Computed values

crystal & symmetry & case & functional & remark & result \\
\hline
Al2S2Se & I41md & - & DFT (LDA) & - & me* 0.33 m_0 \\
Ba3In2Bi4 & - & (010) film, about 7 Å thick (on the ordered crystal's own axes) & DFT (r2SCAN) & - & IP 3.40 eV \\
Mo2ReSSe5 & Cm & - & BEEF-vdW & doubtful: it includes the strain energy of another functional's geometry & formation energy from the elements -0.47 eV atom⁻¹ \\
Ag4Zn5Al & P4/mmm & (110) face, thickness t = 7.9 Å & LDA (VWN) & doubtful: it includes the strain energy of another functional's geometry & surface energy per unit area 1.27 J/m² \\
Hf4SSe4Te3 & P1 & - & optB88-vdW & - & average DOS within approximately ±0.4 eV of the Fermi level 0.195 states/eV per atom \\
NaSr4B3N6 & Im-3m & - & hybrid DFT (HSE06) & - & polycrystalline longitudinal sound velocity 5.965 km s⁻¹; speed of sound (shear waves, polycrystal) 3.383 km s⁻¹; elastic-constant Debye temperature TD 451.2 K \\
In4AlGaP2Bi4 & C222 & - & hybrid DFT (HSE06) & - & theoretical Eg 0.00 eV \\
RbNdS2 & R-3m & (11-20) face, thickness t = 4.1 Å & hybrid DFT (HSE06) & - & theoretical Eg 3.64 eV \\
OsOF3 & Cmcm & - & r²SCAN+D3(BJ)-ATM & doubtful & average DOS within approximately ±0.2 eV of the Fermi level 0.139 states/eV per atom \\
Ti4Ta3NbC8 & C2/m & - & hybrid DFT (HSE06) & - & formation energy from the elements -0.93 eV atom⁻¹ \\
CuTiGe & Pnma & (010) face, thickness t = 3.8 Å & r²SCAN+SOC & - & vacuum work function 4.25 eV \\
InAlPSb & Cc & (010) face, thickness t = 8.5 Å & hybrid DFT (HSE06) & - & mean NN distance 2.482 angstrom; slab thickness d between the centres of the outermost atoms 7.171 angstrom; shortest interatomic distance 2.342 angstrom \\
Ba2Sr2HfSnS8 & Pm & - & HSE12s & - & theoretical Eg 3.47 eV \\
HfTi2O & Cmmm & (100) face, thickness t = 11.4 Å & HSEsol+SOC & - & average DOS within approximately ±0.2 eV of the Fermi level 0.489 states/eV per atom \\
HfZrNb2N4 & C2/m & N-site F (next to 2 Hf, 3 Nb and 1 Zr), doped with 12.5% fluorine & DFT (r2SCAN) & - & average DOS within approximately ±0.4 eV of the Fermi level 0.307 states/eV per atom \\
InSnBi & I4mm & (100) face, thickness t = 5.4 Å & hybrid DFT (HSE06) & doubtful & average DOS within approximately ±0.2 eV of the Fermi level 0.373 states/eV per atom \\